Q: What does r²SCAN give for ThSb2 (P4/nmm)?
A: The C33 is 111.8 GPa, the C44 is 24.36 GPa, the Poisson's ratio (Hill) is 0.305, the longitudinal acoustic velocity (polycrystalline average) is 3.741 km/s, the polycrystalline transverse sound velocity is 1.980 km/s and the Debye temperature from elastic constants is 212.4 K.